Calculated properties

crystal, space group, case, theory, remark, result
PtSr2O4, No. 65, -, DFT-PBEsol, -, calculated band gap 0.8 eV
ordered Hg0.5Zn0.5Te, No. 26, -, DFT-r2SCAN, -, lattice constant a 4.457 Å; lattice constant b 7.755 Å; lattice constant c 7.368 Å; density 6.796 g/cm³; mean distance to the nearest neighbour 2.696 Å
PtRuSc2, No. 123, +3% (100) biaxial strain, DFT-PBEsol, -, volume 17 Å³/atom
KNa3O2, P-4m2, -, PET-OMat-S (machine-learned potential), without LO-TO splitting, top optical phonon 319 cm-1
ScLi2Sb, P4/mmm, -, OFR2, -, density of states within about 0.2 eV of the Fermi level 0.309 states/eV per atom; mean Fermi velocity 4.008 10⁵ m/s
ordered CsPbI2Cl0.5Br0.5, No. 38, -, DFT-PBEsol, -, hole mass (harmonic mean over directions) 0.189 m_e; highest zone-centre vibration of the computed cell 184.5 cm⁻¹
Sn4Ge7C, No. 156, -, DFT-r2SCAN, -, energy of formation 0.4 eV/atom
SrMgGa4, P-6m2, -, HISS, without LO-TO splitting, top optical phonon 218 cm-1